Computed values

- Ca6RuN5 (Cmcm): r2SCAN stiffness matrix element C11 139 GPa, stiffness matrix element C12 69.7 GPa, stiffness matrix element C13 39.3 GPa, stiffness matrix element C22 139 GPa, stiffness matrix element C23 40.2 GPa, stiffness matrix element C33 161 GPa
- Co4Ni (Immm): r2SCAN stiffness matrix element C11 380 GPa, stiffness matrix element C12 187 GPa, stiffness matrix element C13 57.4 GPa, stiffness matrix element C22 302 GPa, stiffness matrix element C23 180 GPa, stiffness matrix element C33 386 GPa
- CsAmS2 (R-3m): r²SCAN+rVV10 stiffness matrix element C11 76.1 GPa, stiffness matrix element C12 20.3 GPa, stiffness matrix element C13 27.1 GPa, stiffness matrix element C33 78.9 GPa, stiffness matrix element C44 23.0 GPa, stiffness matrix element C14 9.6 GPa
- C24H26N4 (P-1): r²SCAN+rVV10 stiffness matrix element C44 3.9 GPa, stiffness matrix element C55 6.8 GPa, stiffness matrix element C66 4.9 GPa, stiffness matrix element C14 -0.4 GPa, stiffness matrix element C15 -0.9 GPa, stiffness matrix element C16 -0.1 GPa
- PaO2I (Cmcm): r²SCAN+rVV10 stiffness matrix element C44 16.5 GPa, stiffness matrix element C55 17.8 GPa, stiffness matrix element C66 9.7 GPa
- Mg2In (Pmmn): r2SCAN stiffness matrix element C44 17.3 GPa, stiffness matrix element C55 23.9 GPa, stiffness matrix element C66 19.3 GPa
- Ti2In5 (P4/mbm): r2SCAN stiffness matrix element C11 141 GPa, stiffness matrix element C12 51.0 GPa, stiffness matrix element C13 41.5 GPa, stiffness matrix element C33 170 GPa, stiffness matrix element C44 49.2 GPa, stiffness matrix element C66 45.8 GPa
- Ta3B4 (Immm): r2SCAN stiffness matrix element C11 598 GPa, stiffness matrix element C12 188 GPa, stiffness matrix element C13 152 GPa, stiffness matrix element C22 525 GPa, stiffness matrix element C23 188 GPa, stiffness matrix element C33 603 GPa
- Li3RuO4 (P2/c): r2SCAN stiffness matrix element C46 -18.5 GPa
- La6AsSe3S2 (C2/m): r²SCAN+rVV10 stiffness matrix element C11 178 GPa, stiffness matrix element C12 25.3 GPa, stiffness matrix element C13 30.9 GPa, stiffness matrix element C22 131 GPa, stiffness matrix element C23 79.4 GPa, stiffness matrix element C33 123 GPa
- Pt3Sn2Ge2 (C2/m): r2SCAN stiffness matrix element C44 34.7 GPa, stiffness matrix element C55 49.0 GPa, stiffness matrix element C66 47.8 GPa, stiffness matrix element C15 -3.4 GPa, stiffness matrix element C25 -2.4 GPa, stiffness matrix element C35 7.5 GPa
- Mg2Rh3Ir3B4 (Pm): r2SCAN stiffness matrix element C46 -2.6 GPa